Computed values

| formula | space group | case | theory | result |
|---|---|---|---|---|
| Zr₃S₃Se₂Te | Cm, No. 8 | -0.75% isotropic strain within the (001) plane | r2SCAN+D3(BJ) | longest distance from Se to its first shell of neighbours 2.710 Å; strain normal to the (001) plane 0.360 % |
| Se | C2/m | at 3 GPa | rVV10 | longest distance from Se to its first shell of neighbours 2.399 Å; change in volume -12.40 % |
| Hf₂TiS₅Se | Cm, No. 8 | under uniaxial strain of +1.5% in the [100] direction | r2SCAN+D3(BJ) | longest distance from Se to its first shell of neighbours 2.646 Å; mean transverse strain -0.292 % |
| LiCdInSe₃ | Cm, No. 8 | +1.2% isotropic strain within the (001) plane | r2SCAN | longest distance from Se to its first shell of neighbours 2.703 Å; strain normal to the (001) plane -1.359 % |
| Hf2TiSe3S3 | P1 | at 1.5 GPa | r2SCAN+D3(BJ) | longest distance from Se to its first shell of neighbours 2.656 Å; change in volume -4.068 % |
| Mg₂Zn₂S₃Se | Pm, No. 6 | under uniaxial strain of +1.6% in the [010] direction | r2SCAN | longest distance from Se to its first shell of neighbours 2.557 Å; mean transverse strain -0.509 % |
| TeSe₂ | C2, No. 5 | under uniaxial strain of +0.8% in the [010] direction | HSE06+D3 | longest distance from Se to its first shell of neighbours 2.560 Å |
| BaHgSe₂ | Amm2, No. 38 | under uniaxial strain of -1% in the [100] direction | r2SCAN | longest distance from Se to its first shell of neighbours 2.648 Å; mean transverse strain 0.265 % |
| RuPSe | P21/c | at 6 GPa | r2SCAN | longest distance from Se to its first shell of neighbours 2.420 Å; change in volume -3.328 % |
| TlGaSSe | C2/m, No. 12 | under uniaxial strain of +3% in the [100] direction | r2SCAN+rVV10 | longest distance from Se to its first shell of neighbours 2.816 Å; mean transverse strain -2.016 % |
| GaPSSe₃ | P1, No. 1 | +0.5% isotropic strain within the (001) plane | r2SCAN | longest distance from Se to its first shell of neighbours 2.429 Å; strain normal to the (001) plane -0.540 % |
| Li₂GeSe₃ | Imm2, No. 44 | -1% isotropic strain within the (001) plane | HSE06 | longest distance from Se to its first shell of neighbours 2.637 Å; strain normal to the (001) plane 1.094 % |